Simulation summary

Formula & Case & Functional & Remark & Binding energy (positive if bound) relative to a free S atom (Fermi level at the VBM of amorphous InGaZnO4) [eV] & Binding energy (positive if bound) relative to a free S atom (Fermi level at mid-gap of amorphous InGaZnO4) [eV] \\
\hline
an O vacancy with added S near the interface of amorphous SiO2 on amorphous InGaZnO4 (model 2) & 3.2 Å into the amorphous InGaZnO4 from interface 1 & HSE06 & one site in one model; a nearby site is lower; a lower state of another sort isn't counted; a lower structure may be missing; not checked against measurements & 0.36 & 2.99 \\